DFT results

compound; symmetry; case; theory; remark; result
aminated (001)-oriented monoclinic HfO2 with surface densities of 3.8 nm⁻² for bridging NH2 and 3.8 nm⁻² for bridging OH; -; "O atom (bonded to H and C, and to Hf of the surface; accepting an H bond from N, donating an H bond to O) of intact adsorbed iPrOH, adsorbed at a surface density of 0.95 × 10¹⁴ per cm²"; r2SCAN ΔSCF on r2SCAN+rVV10 geometries; "not checked against measurements; the surface is metastable, as it has a lower form"; "O 1s BE shift vs. O bound to H and C in IPA vapor -0.79 eV; initial-state part of the O 1s shift (relative to O bonded to H and C in gaseous iPrOH) 1.12 eV; final-state (screening) part of the O 1s shift (relative to O bonded to H and C in gaseous iPrOH) -1.91 eV"
cubic ordered Mg0.25Zn0.75Se; #215; Nb_{Zn} defect, ordered alloy; r2SCAN with HSE06 band edges; -; "0–0 transition energy for electron capture starting from charge state +2 1.92 eV; relaxation energy E_rel (electron capture, initial charge +2) 0.29 eV; mean phonon energy ħω for electron capture at q = +2 27 meV; Huang–Rhys factor (lower bound) for electron capture in the +2 charge state 10.8; classical barrier for nonradiative electron capture in the +2 charge state 2.27 eV; emission FWHM at 300 K for electron capture in charge state +2 0.30 eV"
amorphous In-Zn oxide (In:Zn = 2:1); -; "Zn atom (bonded to 3 O; to 4 O without the defect; 2.95 Å from the defect) at interstitial H (charge -1; as a hydroxyl; nearest metals Zn at 2.5 Å, Zn at 2.6 Å, In at 2.7 Å, In at 2.8 Å and In at 2.9 Å)"; r²SCAN; "not checked against measurements; a learned potential made the glass; metals trap two of the electrons, and in HSE06 such forms are almost never as stable as charge +1; includes a lasting rearrangement of the glass; without the cell's charged background, about 0.2 eV higher per unit of positive charge; with the core hole its sign may differ"; "Zn 1s XPS binding energy shift (initial-state approximation) referenced to the mean of all Zn sites in the defect-free film 0.87 eV; initial-state Zn 1s core-level shift (CLS) from the same atom's binding energy in the pristine structure 0.61 eV"
diamond (carbon); -; (V_{C}–Si_{C}) defect complex, net magnetization 1 μB (q = -1), 0 μB (q = -2); HSE06; -; "configuration coordinate displacement ΔQ for the -1/-2 transition 0.26 amu^½ Å; maximum atomic displacement between charge states -1 and -2 0.04 Å"